First-principles data

With PBEsol, we obtain for W2Ga2Al7(0 1 0) surface (C2/m) (4.1 Å thin film) an electron work function of 4.00 eV.
With HSE06, we obtain for neutral v_Au (12-fold site) in NiAu3 (P4/mmm) (32-atom supercell) (remark: doubtful: the average over energy may be far from the value at the Fermi level itself, and can even change the other way) a density of states N(E) averaged over approximately E_F ± 0.4 eV of 0.482 states/eV per atom.
With PBEsol, we obtain for CrPt3(0001) surface (P63/mmc) (4.5 Å thin film) a net spin moment of 0.66 μB per atom.
Calculations on Pt2Cu(1 0 0) surface (Cmcm) (5.6 Å thin film) with HSE06 (remark: doubtful: it includes the strain energy of another functional's geometry) yield a γ_surf of 1.92 J m⁻².
With LDA, we obtain for Rh3Ni(1 1 1) surface (Pm-3m) (4.3 Å thin film) a net spin moment of 0.32 μB per atom.
Calculations on TiNi2Al (Fm-3m) with MEAM (force field) yield a cell volume per atom of 12.2 A^3/atom.
Calculations on BaSn2Ge2 (I4/mmm) with PBEsol yield a cell volume per atom of 27.6 A^3/atom.
Calculations on neutral H_i in MgCdZn4S6 (P3m1) (36-atom supercell) with vdW-DF2 (remark: doubtful: the moment doesn't fit the electron count, so bands are partly filled on this k-mesh) yield a total spin magnetic moment of the cell of 0.875 μ_B and a highest spin moment of any atom of 0.284 μ_B.